PBE0-D3(BJ) on r²SCAN+rVV10 geometries run on hydrogenated amorphous silicon carbonitride (SiCN:H) with 39% H (modelled as Si36N22C28H54), reaction Si-C + H2S → Si-SH + H-C of one molecule with one Si-C bond, at one 1.92 Å bond picked for a low transition state, with the attacked Si bonded to 2 N and 2 C, and the leaving C to 1 H and 3 Si at angles of 93°, 102° and 146° to the bond (remark: the glass is a bond-switching model) finished: computed Γ-point band gap of the cell before the molecule is introduced = 5.49 eV, computed Γ-point band gap of the supercell in the pre-reaction complex = 5.52 eV, computed E_g (supercell, Γ, product state) = 5.32 eV
PBE0-D3(BJ) on r²SCAN+rVV10 geometries run on amorphous Si44N62H26 (a model of SiN:H at 20 at.% H concentration), reaction Si-H + H2O → Si-OH + H2 of one molecule with one Si-H bond, evaluated at one typical 1.48 Å bond, with the attacked Si centre forming one Si–H bond (1.48 Å) and three Si–N bonds (1.73, 1.74, 1.81 Å), and the displaced H linked to 1 Si (remark: the glass is a bond-switching model) finished: computed Γ-point band gap of the cell before the molecule is introduced = 6.19 eV, computed Γ-point band gap of the supercell in the pre-reaction complex = 6.18 eV, computed HOMO–LUMO gap of the transition-state cell at Γ = 6.01 eV, computed E_g (supercell, Γ, product state) = 6.18 eV